Computed values

crystal; space group; system; theory; remark; ¹⁷O isotropic hyperfine coupling constant [MHz]; A_dip(¹⁷O) (A∥ = A_iso + 2A_dip) [MHz]; electric quadrupole interaction constant eQV_zz/h of O-17 [MHz]; local spin population from Voronoi analysis [electrons]
IGZO (InGaZnO₄); P2/m; cobalt incorporated on the gallium sublattice (Co_Ga), Ga and Zn ordered in rows, charge +1, spin 3/2, about Cs symmetry, nucleus: O with 1 Ga at 1.93 Å, 1 Co at 1.96 Å and 2 Zn at 2.03 Å, 1.96 Å from the atom with the most spin; DD-PBE0 on HSE06 geometries; the ground state is unsure; -1.69; 3.65; -3.65; -0.073